Computed values

formula	symmetry	case	experimental value	theory	remark	result
BHN(CH3)2 on the (321) surface of molybdenum	-	-	-	rev-vdW-DF2	-	net adsorbate charge (Bader partitioning of the electron density) -0.72 e; adsorbate-induced work function change, one adsorbate per 1.11 nm² -0.63 eV; highest harmonic wavenumber of the adsorbate 3010 cm-1
monoclinic (P21/c) ZrO2 with Yb on 18.8% of the cation sites and compensating vacancies on 4.69% of the O sites	-	stress-free, one quasi-random Zr26Yb6O61 cell	-	HSE06	the monoclinic phase is strongly distorted	mean static relative permittivity at constant strain 19.3; lowest principal static dielectric constant at constant strain 17.2; intermediate principal static dielectric constant at constant strain 19.8; largest principal static εr at constant strain 20.9
the reaction CH2C(CH2)NH2* → CH2C(CH2)NH* + H* on Si-terminated CoSi2(111)	-	-	-	RPBE//rev-vdW-DF2	-	reaction barrier measured from the adsorbed reactant 0.99 eV
amorphous HfO2 with 6.7 OH per 100 Å² of surface	-	H2 adsorbed on a full inhibitor layer of butanethiol (bound by BuSH + OH* → C4H9S* + H2O; 3.3 per nm²), supercell area of 1.19 nm²	-	transition-state theory on r²SCAN+rVV10	this method missed its lab check on layers' densities and losses; one patch of a glass that a learned potential made	decadic logarithm of the molecular desorption rate constant in s⁻¹ at 450 °C 13.2
rhombohedral TaBe3	R-3m	structure optimized with r2SCAN	-	HSE06 + Boltzmann transport with a constant mean free path	the same calculation in r2SCAN missed its lab check; the mean Hall coefficient's sign depends on the scattering that is assumed	ordinary Hall coefficient for B ∥ a and ωcτ ≪ 1 at 295 K (RH < 0 for electrons) -0.436 ×10⁻¹⁰ m³/C; initial slope dρ_H/dB of the ordinary Hall resistivity at 295 K for B ∥ c (negative if electron-like) -2.35 ×10⁻¹⁰ m³/C; ordinary Hall effect (OHE) coefficient averaged over orientations at 295 K (weak field, negative for electrons) -1.07 ×10⁻¹⁰ m³/C
Y + Sn system (two neutral atoms in free space)	-	most stable electronic state found, E = 0 for the dissociated atoms	-	scalar-relativistic LDA	not checked against measurements	energy relative to the separated atoms at R = 0.3 Å 11380.5 eV; energy relative to the separated atoms at R = 0.35 Å 7812.0 eV; energy relative to the separated atoms at R = 0.4 Å 5398.6 eV; energy relative to the separated atoms at R = 0.45 Å 3829.0 eV; energy relative to the separated atoms at R = 0.5 Å 2813.3 eV; energy relative to the separated atoms at R = 0.6 Å 1625.1 eV
cubic Rh	Fm-3m	intrinsic stacking fault (ISF) on (111), compressed by 3% perpendicular to the plane, with the work term for that constant stress included	-	LDA on r²SCAN geometries	not checked against measurements	planar fault energy 228 mJ/m²
orthorhombic Hf0.5Zr0.5O2 between W(001) electrodes with 6.0 more O per nm²	-	Hf atom (bonded to 7 O at 2.09 to 2.27 Å; 2.3 Å from the defect's centre; 2.8 Å into the orthorhombic Hf0.5Zr0.5O2 from the electrode's outer plane that the polarization points away from) at an O vacancy (3.9 Å into the orthorhombic Hf0.5Zr0.5O2 from the electrode's outer plane that the polarization points away from) in a stack	-	r²SCAN ΔSCF	atoms' shifts narrowly missed their lab check; one small model of the interface; the stack has a lower, rebuilt form; includes a wider rearrangement of the stack; a final state screened by an electron from the metal, up to 1 eV under the poorly screened one; the oxide's binding energies are probably too high	Hf 4f binding-energy shift from gaseous HfF4 (Fermi-level reference for the solid, vacuum-level reference for the gas) -8.61 eV
amorphous In-Ga-O with In:Ga = 1:1	-	In atom (neighbours O at 2.05, 2.06, 2.08 and 2.09 Å; nearest metal In at 3.29 Å; 2.22 Å from the defect) at an O vacancy (charge +2; the missing O was bonded to 3 In and 1 Ga; nearest metals In at 2.2 Å, Ga at 2.3 Å, In at 2.5 Å, In at 2.6 Å and Ga at 3.8 Å)	-	r²SCAN	such values missed their lab check, which had only other elements; a learned potential made the glass	indium-115 quadrupolar coupling C_Q 220 MHz; ηQ 0.79
B substituting for one Ti atom 1.0 Å beneath the Si-terminated (021) surface of C49-TiSi2	-	axes a < c < b, B relaxes off the site	-	BEEF-vdW on rescaled rev-vdW-DF2 geometries	the same calculation in rev-vdW-DF2 missed its lab check on pure metals; the real surface would probably be partly covered by its own adatoms; a host atom moved far off its site; metastable, as a structure with a displaced host atom lies lower	ΔE_sub (B from BH3(g) − 3/2 H2(g), Ti to Ti(s)) 2.22 eV
amorphous SiO2 with 4.1 OH per 100 Å² of surface	-	reaction O-H* + MoOF4 → O-MoOF3* + HF at a full inhibitor layer of bis(dimethylamino)dimethylsilane (bound by SiMe2(NMe2)2 + H* → SiC4H12N* + C2H7N; 2.1 per nm²), less one molecule per cell,, 1.45 nm² surface unit cell, gas-phase pressure of 10 Pa	-	transition-state theory on rev-vdW-DF2//r²SCAN+rVV10	not checked against measurements; one patch of a glass that a learned potential made; the reference layer relaxed to a lower form; the slab has a lower form; with estimated vibrations	log10(k_−1/s⁻¹) for the reverse step at 400 °C 11.1; Arrhenius activation energy of the gaseous product's desorption step, 400 °C 0.38 eV; 400 °C desorption rate constant of the gaseous product, as log10(k/s⁻¹) 12.3; log10 of the reactive sticking probability at 400 °C -6.0
bare α-Al2O3(0001)	-	etch step *OH + *OH → *O + H2O(g) (H2O forming from OH and a neighbouring OH; once the site has reacted with 2 HBr), 1.37 nm² cell	-	transition-state theory on RPBE//r²SCAN+rVV10	not checked against measurements; the initial surface may have a lower form; the products lie above the transition state	lg(k/s⁻¹) for surmounting the energy barrier at 25 °C -5.2; lg(k/s⁻¹) for surmounting the energy barrier at 250 °C 2.9; lg(k/s⁻¹) for surmounting the energy barrier at 600 °C 7.2
the reaction HCl* + O* → OH* + Cl* on Al-terminated RuAl(100)	-	-	-	r²SCAN+rVV10//rev-vdW-DF2	the same calculation in rev-vdW-DF2 missed its lab check	activation barrier from reactants adsorbed at infinite separation 0.10 eV
Ge	-	substitutional Sn impurity neighboring a H interstitial defect, total spin moment of 1 μB in the 0 charge state and 0 μB in the -1 charge state	-	r²SCAN	one charge is never the lowest (negative U); this method missed its lab check	acceptor ionization energy (0/-1) 0.11 eV; acceptor level (0/-1) below Ec 0.34 eV
(3 5 4) cubic Cu surface	Fm-3m	unreconstructed (111) vicinal	Cu (Fm-3m): mean surface energy = 1.65 J/m²	PBEsol	not checked against measurements	specific surface energy 1.80 J m-2
amorphous In-Ga-Zn oxide (In:Ga:Zn = 2:1:1)	-	In atom (neighbours O at 2.10, 2.18, 2.18, 2.20, 2.29 and 2.39 Å; nearest metal In at 3.20 Å; 5.14 Å from the defect) at an O vacancy (charge +1; the missing O was bonded to 3 In and 1 Zn; nearest metals In at 1.9 Å, Zn at 2.2 Å, In at 2.3 Å, In at 2.4 Å and Ga at 3.3 Å)	-	LAK on r²SCAN geometries	not checked against measurements; a learned potential made the glass; the isotropic part lacks core polarization; this form is never the stable one in HSE06	¹¹⁵In isotropic hyperfine coupling constant 44.0 MHz; ¹¹⁵In hyperfine coupling tensor principal component (smallest in magnitude) 43.4 MHz; middle eigenvalue of the In-115 hyperfine matrix (ordered by magnitude) 43.5 MHz; ¹¹⁵In HFCC (largest-magnitude principal component) 45.1 MHz
CH3CH2I* → CH3CHI* + H* on Ir(111)	-	-	-	harmonic transition-state theory on RPBE//rev-vdW-DF2	a reactant or product has no intact minimum	lg(k_fwd/s⁻¹) at 200 °C 2.8; lg(k_fwd/s⁻¹) at 300 °C 4.4; lg(k_fwd/s⁻¹) at 400 °C 5.6; log10 of the reactive sticking coefficient at 300 °C -10.9
gaseous RuCpCl(CO)2⁺	-	doublet, cation of: dicarbonylchloro(cyclopentadienyl)ruthenium	-	ωB97X-D3(BJ)	-	zero-point energy 2.846 eV
wurtzite BeO	P63mc	interstitial Mo	-	HSE06	the guest may have taken a host atom's site	shortest Mo–O bond length, q = +5 1.69 Å; shortest Mo–O bond length, q = +4 1.83 Å
amorphous Si3N4 with 4.3 NH2 and 4.3 NH per nm², carrying the product of N-H* + Mo(NMe2)4 → N-Mo(NMe2)3* + HNMe2	-	reaction Mo(NMe2)3* + H2 → MoH(NMe2)2* + HNMe2, supercell area of 1.16 nm²	-	ωB97M-V//r²SCAN+rVV10	not checked against measurements; its edge-sharing tetrahedra may be unusually reactive; one patch of a glass that a learned potential made; the reference surface relaxed to a lower form; the slab has a lower form	activation barrier from the adsorbed state 0.90 eV; transition-state energy relative to the separated reactants 0.95 eV; energy of the separated products relative to the separated reactants, with surface annealing 0.77 eV
tetragonal MoSi2	I4/mmm	freestanding 1.81-nm-thick (110)-oriented thin film, slab of 8 atomic layers, ordered O adlayer (5.6 atoms/nm²) on the top surface, 300 K, transport along [1-10]	-	RPBE on rescaled r²SCAN geometries	not checked against measurements	width-normalised ballistic conductance for a chemical potential shift of -0.2 eV 5.03 G₀/nm; width-normalised ballistic conductance for a chemical potential shift of -0.1 eV 4.39 G₀/nm; width-normalised ballistic conductance for a chemical potential shift of +0.1 eV 6.87 G₀/nm; width-normalised ballistic conductance for a chemical potential shift of +0.2 eV 6.56 G₀/nm
the gas-phase oxidative addition CuI + SiH2Cl2 → Cu(SiH2Cl)ClI	-	-	-	PBE0-D3(BJ)//ωB97X-D3(BJ)	the same calculation in ωB97M-V missed its lab check on activation energies	ΔH‡(298 K) relative to separated reactants on the triplet surface 183.1 kJ mol⁻¹
CH2CCH2* → CH2C* + CH2* on Si-terminated tetragonal WSi2(112)	-	-	-	harmonic transition-state theory on optB88-vdW//rev-vdW-DF2	the same calculation in rev-vdW-DF2 missed its lab check on barriers; the surface itself rearranges	lg(k_fwd/s⁻¹) at 200 °C 5.3; lg(k_fwd/s⁻¹) at 300 °C 6.6; lg(k_fwd/s⁻¹) at 400 °C 7.5; log10 kb (s⁻¹ per site, unit coverages) at 300 °C 6.0; log10 of the reactive sticking coefficient at 300 °C 0.0
interstitial N2 in a-InGaZnO with In:Ga:Zn = 3:2:1	-	relative to N2 gas with EF at the conduction band minimum, for a void-adjacent site whose q = 0 configuration is molecular N2 with neither N metal-bound	-	HSE06	a learned potential made the glass; not checked against measurements; without dispersion; one site in one model	defect formation energy E^f[X^q] for q = 0 1.63 eV